Simulation summary

Crystal, Space group, Case, Functional, Remark, Result
α-CNb2, Pnma, -, r2SCAN meta-GGA, -, density of states within about 0.4 eV of the Fermi energy 0.374 states/eV per atom
Mn2AlSb, P21, "(001) surface, 4.9 Å film", revPBE, -, computed Eg 0.00 eV
chromium iron telluride (CrFeTe2), Imm2, "(010) facet, t_film = 11.4 Å", DFT (PBE), -, magnetization M 1.66 μB per atom
Ti-Al compound TiAl2, Cmcm, "(001) facet, t_film = 5.6 Å", SevenNet-0 (machine-learned potential), -, specific surface energy 1.44 J/m²
scandium aluminum indium nitride (Sc9Al2InN12), C2/m, -, DFT (PBE), -, harmonic mean of the directional hole effective masses 0.576 m_0
ordered Hf0.5Ti0.5C, R-3m, "(10-10) facet, t_film = 4.6 Å", DFT-LDA, doubtful: it includes the strain energy of another functional's geometry, specific surface energy 4.61 J/m²
GeSi3, C2/m, "(001) surface, 20.0 Å film, hydrogen-capped", r2SCAN meta-GGA, -, computed Eg 1.00 eV
HfZrO4, P21, "(001) surface, 10.4 Å film", DFT (PBEsol), -, ionization potential 4.56 eV